At the PBEsol (partly with r2SCAN force constants) + T-matrix and Boltzmann transport level, a substitutional lithium impurity in C (Fd$\bar{3}$m, no. 227) (charge +1, 2 unpaired electrons, Li relaxed off the site, no free-carrier scattering, 1e20 defects/cm³) (remark: the same calculation in r2SCAN missed its lab check on dopants that give free carriers; leaves out scattering by the defect's spin or reorientation; from a small supercell, whose images affect the defect strongly; rough, as a distortion around the defect is nearly unstable) shows a κ$_{L}$ reduction at room temperature of 73 % and an additional thermal resistivity at room temperature of 1.2 m K/kW.

At the RPBE on r2SCAN+rVV10 geometries level, isolated Ru atom on suspended pristine graphene (remark: the same calculation in r2SCAN+rVV10 missed its lab check) shows a binding energy at the most stable site, relative to the free atom (positive = bound) of 0.92 eV and a transition-state energy relative to the isolated atom, for passage through the sheet of 6.32 eV.

According to HSE06-D3(BJ)//r2SCAN+rVV10 with a ωB97M-V cluster correction, the etch step (*Ge)GeF3 + HF(g) → *GeH + GeF4(g) (HF breaking the last Ge-Ge back bond; once the site has reacted with 2 HF) on Ge(111), with one H on each top Ge atom (1.25 nm² cell) (remark: r2SCAN+rVV10 missed its lab check on barriers; a barrierless path may exist; other bonds change too) has a forward barrier from the adsorbed state of 2.35 eV and a transition-state energy minus the sum of the isolated reactant energies of 1.99 eV.

At the r2SCAN on HSE06 geometries level, a fluorine dopant on an oxygen site complexed with a fluorine interstitial in c-In$_{2}$O$_{3}$ (charge +1, spin 1/2, about C1 symmetry, nucleus: In with 6 O at 2.11 to 2.21 Å, 4.52 Å from the atom with the most spin) (remark: the isotropic part lacks core polarization) shows an isotropic hyperfine coupling constant a$_{iso}$ for ¹¹⁵In of -192 MHz and a ¹¹⁵In dipolar hyperfine coupling T (A∥ = A$_{iso}$ + 2T) of 4.64 MHz.

According to r2SCAN+rVV10, a NiAl(001)/KNbO$_{3}$(001)/NiAl(001) capacitor (P4mm film, Ni-terminated electrodes) under short-circuit boundary conditions (17 cation planes thick, ending in NbO2, CsCl-type NiAl strained to fit the film, abrupt single-domain model) (remark: the same calculation in HSE06 missed its lab check; sensitive to the k-mesh; carriers spilled into the film in r2SCAN+rVV10, so barriers and fields reflect a pinned band edge, not the interface) has an E$_{C}$ − E$_{F}$ at the interface that the polarisation points away from of -0.04 eV, an electron barrier height for polarization directed toward the interface of -0.44 eV, a Schottky barrier for holes Φ$_{Bp}$ (P away from the contact) of 2.02 eV and a hole Schottky barrier height with polarization pointing toward the interface of 2.42 eV.

At the transition-state theory on ωB97M(2)//PBE0-D3(BJ) level, the gas-phase reaction SiH3(NSi2H6) + HF → SiH3F + disilazane (NSi2H6: disilylamido) (remark: not checked against measurements; the barrier from the reactants' complex may be much higher) shows a decadic logarithm of the rate per molecule (s⁻¹) at T = 200 °C with 100 Pa of the co-reactant of -4.2, a decadic logarithm of the rate per molecule (s⁻¹) at T = 300 °C with 100 Pa of the co-reactant of -2.9 and a decadic logarithm of the rate per molecule (s⁻¹) at T = 400 °C with 100 Pa of the co-reactant of -2.1.

At the ωB97M(2)//PBE0-D3(BJ) level, the gas-phase reaction Al(iPr-amd)Cl2 → AlHCl2 + CH3CH(CH3)NC(CH3)NC(CH3)CH3 (iPr-amd: N,N'-diisopropylacetamidinate) (remark: the same calculation in ωB97M-V missed its lab check on main-group barriers; the saddle lies below the separated products; a bond opens before this saddle, over an unknown barrier) shows a ΔH‡(298 K), single step of 188.9 kJ/mol.

At the GGA-PBEsol level, a rutile (110) TiO$_{2}$/HfO$_{2}$ SL (2 and 1 cation planes in turn, stress-free, space group P-1, the ideal rutile cell's axes a ≤ b) (remark: not checked against measurements; the rutile cell can't hold a distortion that may lower it) shows a cell length a of 4.699 Å, a lattice parameter b of 4.709 Å, a c lattice parameter of 3.055 Å, a V$_{f}$.u. of 33.78 Å3 and a maximum deviation from 90° of the angles between lattice vectors of 1.6 deg.